Computed values

HfSiTe, nanosheet, +0.5% biaxial strain in its plane | MS2 | WF 4.79 eV